Formula  System  Method  Remark  Binding energy (positive if bound) relative to interstitial H 4.9 Å into the amorphous Al2O3 (Fermi level at the VBM of bixbyite In2O3) [eV]  Binding energy (positive if bound) relative to interstitial H 4.9 Å into the amorphous Al2O3 (Fermi level at the CBM of bixbyite In2O3) [eV]
an O vacancy with added H near the interface of amorphous Al2O3 on bixbyite In2O3(001)  1.2 Å into the amorphous Al2O3 from interface 1  DFT (r2SCAN)  one site in one model; a lower structure may be missing; the passivant doesn't stay bonded at the defect; includes a wider rearrangement of the stack; its depth differs with its charge; not checked against measurements  0.64  0.64